Simulation summary

Within LDA, P substituting for Se (3-fold site) in Bi2Sb2Se3Te3 (space group P-1) (1 in 9) (remark: doubtful: it includes the strain energy of another functional's geometry) is found to have a ΔE_sub of 1.30 eV.